Calculated properties

DFT (PBEsol) gives GaSc₅Y₂N₈ (space group P4/mmm) (biaxially strained by +1% in the (001) plane) a length of lattice vector a of 4.634 angstrom, a cell parameter along the c axis of 8.944 angstrom, a calculated density of 5.052 g cm⁻³, an average distance from each atom to its closest neighbor of 2.202 angstrom, a shortest bond length from Sc to its first coordination sphere of 2.173 angstrom and a first-shell Sc bond distance (max.) of 2.319 angstrom.
DFT (PBEsol) gives LaYAl2O6 (space group I-42m) (-1% uniaxial strain along [001]) a length of lattice vector a of 5.274 angstrom, a cell parameter along the c axis of 7.463 angstrom, a calculated density of 6.044 g cm⁻³, an average distance from each atom to its closest neighbor of 1.986 angstrom, a shortest bond length from O to its first coordination sphere of 1.866 angstrom and a first-shell O bond distance (max.) of 1.903 angstrom.
PBE+D3(BJ) predicts that MgSn3O4 (space group P4mm) has a CBM effective mass of 0.43 mₑ.
PBEsol0 gives ordered NaCl₀.₈Br₀.₂ (space group I4/mmm) (fixed Ag₅Cl₄Br cell) a calculated minimum direct energy gap of 7.011 eV.
PET-OMat-S (machine-learned potential) gives ZnNaO₄ (space group P2/m) (uniaxial strain ∥ [010]: -0.75%) an atomic volume of 11.3 Å3/atom.
DFT (r2SCAN) gives FeLiSrO₃ (space group P2/m) a largest single-site spin moment (m_max) of 2.692 μ_B.
DFT (PBE) gives Ni₃NaGeSi (space group Imm2) an atomic volume of 14.3 Å3/atom.
DFT (PBE) predicts that GeSi₅ (space group P3m1) (biaxially strained by +2% in the (0001) plane) has a length of lattice vector a of 3.964 angstrom, a cell parameter along the c axis of 19.17 angstrom, a calculated density of 2.713 g cm⁻³, an average distance from each atom to its closest neighbor of 2.403 angstrom, a shortest bond length from Ge to its first coordination sphere of 2.431 angstrom and a first-shell Ge bond distance (max.) of 2.450 angstrom.
DFT (PBE) predicts that Fe₁₀HoSi₂ (space group Immm) has an atomic volume of 12.6 Å3/atom.
DFT (r2SCAN) predicts that ordered TiSi₀.₇₅Ge₀.₂₅ (space group P2/m) (biaxially strained by -1.2% in the (001) plane) has an average DOS within approximately ±0.2 eV of the Fermi level of 0.495 states/eV per atom.
DFT-LDA gives NiIr₂Pd₃Si₃ (space group Pm) an average DOS within approximately ±0.2 eV of the Fermi level of 0.503 states/eV per atom.
DFT (PBEsol) gives NbTiCrN₃ (space group P3̄m1) a net magnetic moment μ of 0.35 Bohr magnetons per atom.